- InGaS3 in R3m, orbitals: Ga In S: r2SCAN+rVV10 relative S-p weight at the conduction band edge of the isolated layer 18 %